Calculated properties

Zr3SiS8 [P-3m1] was studied in rVV10, where its formation energy equals -1.34 eV/atom. The (101) surface plane of Nb-V-Ir compound Nb4VIr5 [P4/mmm] (11.2 Å slab) was studied in r²SCAN+SOC, where its computed band gap equals 0.00 eV. A neutral N vacancy (next to 2 Mo and 4 Zr) in Zr3MoC2N2 [P1] (32-atom cell) was studied in r2SCAN, where its mean outward shift of the defect site's first shell of neighbours equals 0.074 Å and its largest shift of a host atom equals 0.139 Å. The (110) surface of W5Mo3 [P4/mmm] (4.4 Å film) was studied in HSE12s (remark: doubtful), where its density of states within about 0.2 eV of the Fermi level equals 0.651 states/eV per atom. Ru substituting for Ti in C54 TiSi2 [Fddd] (1 in 12) was studied in r2SCAN, where its density of states within about 0.4 eV of the Fermi level equals 0.311 states/eV per atom. Ca at the In position in corundum-type indium sesquioxide [R-3c] (1 out of 16) was studied in PBEsol, where its substitution energy equals -0.85 eV. The (110) surface plane of Ir-Rh compound Ir5Rh [Amm2] (6.9 Å slab) was studied in HSE06, where its computed band gap equals 0.00 eV. Within MS1, Zn at the Al position in magnesium aluminum selenide Mg2Al2Se5 [P-3m1] (1 out of 8) (remark: doubtful: it includes the strain energy of another functional's geometry) is found to have a substitution energy of 1.47 eV. the titanium ruthenium boride Ti2RuB2 [P4/mbm] was studied in r²SCAN+SOC, where its density of states within about 0.4 eV of the Fermi level equals 0.232 states/eV per atom. Ba at the Lu position in lutetium disilicate [C2/m] (1 out of 6) was studied in r²SCAN+D3(BJ), where its substitution energy equals 4.78 eV. the Mo-Pt-Pd compound MoPt6Pd [P4/mmm] was studied in r2SCAN, where its lattice constant a equals 3.928 Å and its lattice constant c equals 7.867 Å. The (001) surface of Zn2ZrF8 [C2/m] (12.8 Å film) was studied in r2SCAN, where its ionization potential equals 8.61 eV. Within r2SCAN, the (10-10) surface of AlGeO3 [P-31m] (8.4 Å film) is found to have a computed smallest direct gap of 3.706 eV. α-platinum(IV) oxide [P-3m1] was studied in BEEF-vdW (remark: doubtful: it relaxed to a cell whose proportions differ from the given one's by over 8%), where its volume equals 13.1 Å³/atom. When FeSn2 (I4/mcm) is measured, the ordered moment is 1.64 μB (C16 (CuAl2 type), for Fe, 5 K). Within vdW-DF2, CuAl2-type iron distannide (remark: not the ground state) is found to have a density of states within about 0.4 eV of the Fermi level of 0.574 states/eV per atom, a spin polarisation near the Fermi level of -23.69 % and a largest spin moment on one atom of 1.698 μB. Y substituting for Sc in Sc2IrCo [P4/mmm] (1 in 16) was studied in PBEsol, where its density of states within about 0.4 eV of the Fermi level equals 0.425 states/eV per atom, its spin polarisation near the Fermi level equals 11.78 %, its net spin moment of the cell equals 1.759 μB and its largest spin moment on one atom equals 0.398 μB. Within vdW-DF-C09, the (10-11) surface of Hf2CN4 [P-3m1] (5.7 Å film) is found to have a surface energy of 1.18 J/m2. the magnesium cadmium mercury telluride MgCd2Hg2Te5 [Imm2] was studied in PBEsol, where its formation energy equals -0.37 eV/atom. Within HSE06, a neutral Ag antisite on the Pd site (13-fold site) in palladium silver germanide Pd6Ag2Ge [P-62m] (27-atom cell, chemical potentials of the pure elements) (remark: doubtful: it includes the strain energy of another functional's geometry) is found to have a formation energy of 0.11 eV. A neutral Pd-on-Mg antisite (site 4 of 4) in Mg3Pd [P63cm] (24-atom cell) was studied in r2SCAN, where its density of states within about 0.4 eV of the Fermi level equals 0.405 states/eV per atom. Within PBEsol, Cs2PuO2Br4 [C2/m] is found to have a formation energy of -2.03 eV/atom. Within PET-MAD-S 1.6+D3(BJ) (machine-learned potential), Re2SSe3 [P-1] is found to have a lowest optical phonon at the zone centre (negative if imaginary) of 109.3 cm⁻¹. Within PBEsol, the (101) surface plane of LaRhAsF [P4/nmm] (7.3 Å slab) is found to have an ionization potential of 2.71 eV. Within PET-OMat-S+D3(BJ) (machine-learned potential), the (100) surface plane of CsRbSb2S4 [C2] (7.9 Å slab) is found to have a surface energy of 0.23 J/m2.